NbSi2C3 (I-4m2) was studied in DFT (PBEsol), where its E_form equals 0.09 eV/atom.

Within DFT (PBEsol), NbCoSi (F-43m) is found to have an E_form of -0.70 eV/atom.

GaIn₂Sr₆Si₃ (C2, #5) was studied in r2SCAN meta-GGA, where its E_form equals -0.54 eV/atom.

SrCaAsCl (R3m) was studied in PET-OMat-S (machine-learned potential), where its E_form equals -1.72 eV/atom.